First-principles data

Formula & Case & Functional & Remark & Ground-state partial charge on C from Bader analysis [e] & Atoms-in-molecules (AIM) charge on C with the core vacancy present and its charge counted [e] & Adsorbate's uptake of Bader electrons in response to core ionisation (overstates the charge transfer) \\
\hline
low-cristobalite SiO$_2$ (101) facet terminated by single silanols at 4.9/nm² & C atom (in CH5AlN; bonded to 3 H and Al) of the adsorbed product of the step O-AlMe2* + NH3 → O-AlMe(NH2)* + CH4 (earlier: AlMe3 monomer binds at O-H and loses Me as CH4), coverage 0.61 × 10¹⁴ cm⁻² & r2SCAN on r2SCAN+rVV10 geometries & the product may have lower forms & -0.75 & -1.37 & 0.10 \\